Simulation summary

Formula	Case	Method	Remark	Result
free-standing (001) slab of polar orthorhombic (Pca21) Hf0.5Zr0.5O2 with 6 cation layers	polar axis c, Hf and Zr in alternate planes, 1×2 cell, with 3 × (OH⁻ added on the positive face and H⁺ added on the negative face) per 53 Å² cell	r2SCAN on r2SCAN+rVV10 geometries	not checked against measurements; includes the effect of the field from its faces' net charge	surface excess energy per unit area relative to the parent crystal and gaseous H2O at 0 K, averaged over both sides 0.809 J/m2; ΔE vs. bulk m-phase (P21/c) and free H2O at 0 K 277.9 meV per cation
suspended 5-cation-layer-thick membrane cut parallel to the (011) plane of polar orthorhombic HfO2 (Pmn2_1)	indexed on a 3.4 × 5.1 × 3.8 Å cell, at +1.5% biaxial strain, bare	r2SCAN+rVV10	not checked against measurements; includes the effect of the field from its faces' net charge	slab excess energy over the equally strained bulk, divided by the combined area of both faces 1.576 J/m2; total energy referenced to the zero-strain bulk monoclinic phase (space group P21/c) 565.4 meV per cation
a free-standing (011) film of 8 cation layers cut from polar orthorhombic (Pca21) ZrO2	polar axis c, with 1 × (O replaced by 2 F) on each face per 38 Å² cell, faces named by its polarization as cut	r2SCAN on r2SCAN+rVV10 geometries	not checked against measurements; the film left that phase as it relaxed, and what it became depends on the search	slab excess energy over the bulk crystal and isolated HF and H2O at 0 K, divided by the combined area of both faces 0.383 J/m2; E_rel w.r.t. bulk monoclinic P21/c, HF(g) and H2O(g) at 0 K 163.0 meV per cation; vacuum level offset ΔE_vac (positive polar face minus negative polar face) -0.11 eV